DFT results

Formula; System; Functional; Remark; Initial-state Ga 1s core-level binding energy shift relative to the Ga average in the defect-free film [eV]; Initial-state Ga 1s core-level binding energy shift relative to the same atom in the defect-free structure [eV]
InGaZnO4 with an amorphous structure; "Ga atom (bonded to 5 O; 3.18 Å from the defect) at an O vacancy (charge +2; the missing O was bonded to 2 In and 1 Ga; nearest metals Ga at 2.4 Å, In at 2.5 Å, In at 2.5 Å, Ga at 3.0 Å and Zn at 3.1 Å)"; DFT (r2SCAN); "not checked against measurements; a learned potential made the glass; without the cell's charged background, about 0.2 eV higher per unit of positive charge; with the core hole its sign may differ"; 0.10; 0.02
amorphous In-Ga oxide (In:Ga = 1:5); "Ga atom (bonded to 4 O; 3.26 Å from the defect) at an O vacancy holding one H (charge -1; as H on metal; the missing O was bonded to 1 In and 3 Ga; nearest metals Ga at 1.5 Å, Ga at 2.1 Å, Ga at 2.1 Å, In at 2.3 Å and In at 3.5 Å)"; DFT (r2SCAN); "not checked against measurements; a learned potential made the glass; metals trap two of the electrons, and in HSE06 such forms are almost never as stable as charge +1; without the cell's charged background, about 0.2 eV higher per unit of positive charge; with the core hole its sign may differ"; -0.09; -0.14